First-principles data

a freestanding (100)-oriented monoclinic ZrO2 (P21/c) thin film with a thickness of 6 cation layers (2 H2O adsorbed on each surface per 28 Å² cell) was studied in r2SCAN+rVV10 (remark: not checked against measurements), where its energy above the monoclinic bulk (space group P21/c), with H2O referenced to the free molecule at 0 K equals -27.0 meV per cation.
Within PBEsol on r2SCAN+rVV10 geometries, a Pca2_1 Hf0.5Zr0.5O2 (010) slab in vacuum (6 cation layers) ([001] polar axis, Hf and Zr on alternating atomic planes, H2O adsorbed on both surfaces at 2 per 27 Å² each) (remark: not checked against measurements) is found to have an energy above the monoclinic bulk (space group P21/c), with H2O referenced to the free molecule at 0 K of 15.1 meV per cation and a parent-crystal ΔE vs. bulk monoclinic (P21/c) of 55.2 meV per cation.
Within r2SCAN on r2SCAN+rVV10 geometries, a substrate-free HfO2 film 2 cation layers thick, cut parallel to the (101) plane of the tetragonal P42/nmc crystal (orientation given for a 3.6 × 3.6 × 5.2 Å bulk cell, each surface carrying 4 adsorbed H2O per 45 Å²) (remark: not checked against measurements; it may have no barrier to the lower form; only metastable) is found to have an energy above the monoclinic bulk (space group P21/c), with H2O referenced to the free molecule at 0 K of -97.7 meV per cation.